Formula  Symmetry  Case  Method  Result
tetragonal NaBeP  No. 129  start: r²SCAN  GW (G₀W₀@r2SCAN)  calculated energy band gap 2.72 eV
Ag2CuMnO4  C2/m  -  r2SCAN+U  magnetic moment 0.25 μB/atom
OsSe2  Pa-3  -  HSE06  calculated direct gap E_g^dir 0.64 eV
tetragonal ScBN₂  No. 122  -  r2SCANh  magnetic moment 0.00 μB/atom
monoclinic FeVTe₃  No. 11  -  r2SCAN+rVV10  largest local moment 3.04 μB; volume magnetization μ_0M 0.00 T; spin polarization ratio at the Fermi energy (absolute value) 0.0 %
monoclinic TlLuTa₂O₈  No. 5  -  HSE06  calculated energy band gap 3.41 eV
orthorhombic MnFe₂SiN₄  No. 17  -  r2SCAN  heat of formation -0.55 eV per atom
SrHgO2  R-3m  -  HSE06  heat of formation -1.72 eV per atom
tetragonal RbVO₃  No. 99  -  r2SCAN+rVV10  heat of formation -2.46 eV per atom
orthorhombic Ba₂ZnP₂  No. 72  -  a fit to the RPA's screening (on r2SCAN's bands)  inverse screening length μ 1.20 Å⁻¹
NiPt(CN)6  Fm-3m  -  r2SCAN  largest local moment 1.69 μB; volume magnetization μ_0M 0.00 T; energy of the lowest non-ferromagnetic order relative to the ferromagnetic state -2 meV per magnetic atom
Li5Cu10Al2Si3  I4/mmm  -  r2SCAN  magnetic moment 0.00 μB/atom